Calculated properties

We ran DD-PBE0 on HSE06 geometries on the Al-Y pair (Al$_\text{Hf}$–Y$_\text{Hf}$) in monoclinic HfO$_2$ in P2$_1$/c (charge -1, spin 1/2, about C1 symmetry, nucleus: Hf with 7 O at 2.07 to 2.21 Å, 3.17 Å from the atom with the most spin) (remark: this charge is never the stable one) and found that its atomic spin population (Voronoi partitioning) is -0.005 electrons.